DFT results

compound  symmetry  system  theory  remark  smallest-magnitude principal value of A(¹⁸³W) [MHz]  tungsten-183 principal hyperfine parameter (middle by magnitude) [MHz]  largest-magnitude ¹⁸³W HFC principal component [MHz]
ordered Hf0.5Zr0.5O2  Pc  W_Hf, polar orthorhombic phase, Hf and Zr in alternate (001) planes, charge -1, spin 3/2, about C1 symmetry, nucleus: W with 6 O at 2.06 to 2.21 Å, part of the defect and with the most spin  hybrid DFT (HSE06)  transition-metal guests' couplings missed their lab check; much of the isotropic part may be the PAW potential's error; the PAW potential made test molecules' isotropic parts too large; the orbital term is left out, and may be large; the isotropic part lacks core polarization; in a test radical the isotropic part was over 25% off the all-electron value  -143  -147  -153
ZB GaAs  -  W_i, charge +3, spin 3/2, about Td symmetry, nucleus: W with 4 Ga at 2.69 to 2.70 Å and 6 As at 2.80 to 2.81 Å, part of the defect and with the most spin  hybrid DFT (HSE06)  transition-metal guests' couplings missed their lab check; much of the isotropic part may be the PAW potential's error; the PAW potential made test molecules' isotropic parts too large; the orbital term is left out, and may be large; the isotropic part lacks core polarization; in a test radical the isotropic part was over 25% off the all-electron value  -70.2  -70.2  -70.2